HfN5Y4 [No. 87] was studied in PET-OMat-S (machine-learned potential), where its atomic volume equals 13.9 Å³/atom. a (110)-oriented double perovskite CaF6He2Zr surface (12.1 Å film) was studied in DFT-HSE06, where its calculated E_gap equals 7.98 eV. Within DFT-HSE06, neutral Cu_{Ge} in Cu6Ge2Y [No. 123] (36-atom cell) is found to have an average DOS within approximately ±0.4 eV of the Fermi level of 0.272 states/eV per atom. Within DFT (LDA), neutral v_{Mn} (next to 2 Ga, 5 Ge and 6 Mn) in GaGe3Mn4 [No. 146] (32-atom cell) is found to have an average DOS within approximately ±0.4 eV of the Fermi level of 0.718 states/eV per atom and a degree of spin polarisation around E_F of -13.01 %. Within TASK, KRbSn2S3 [R-3m] (remark: doubtful) is found to have a harmonic mean of the directional hole effective masses of 0.481 m_0. Within DFT-HSE06, neutral v_{Ru} in LiO9Ru2Sr3 [No. 147] (45-atom cell) is found to have an average DOS within approximately ±0.4 eV of the Fermi level of 0.289 states/eV per atom. A freestanding sheet of MnSe4Ti [No. 12] (2 layers) was studied in DFT-HSE06, where its calculated E_gap equals 0.00 eV. a (110)-oriented WZn3Zr4 surface [No. 123] (7.1 Å film) was studied in DFT-r2SCAN, where its average DOS within approximately ±0.2 eV of the Fermi level equals 1.084 states/eV per atom. a (110)-oriented Co3CuPt4 surface [No. 123] (9.5 Å film) was studied in DFT-HSE06, where its calculated E_gap equals 0.00 eV. a (100)-oriented Ag4Pt7 surface [No. 12] (8.9 Å film) was studied in DFT-HSE06 (remark: doubtful: it includes the strain energy of another functional's geometry), where its specific surface energy equals 1.30 J/m². Within DFT-PBEsol, neutral C_{N} in a sheet of CuC4N2H4Cl2 (26-atom cell, from the pure elements) is found to have an E_f of 0.94 eV. Within WC, Bi_{Zr} (site 2 of 4) in Te6Zr5 [No. 164] (1 in 15) is found to have an average DOS within approximately ±0.4 eV of the Fermi level of 0.624 states/eV per atom.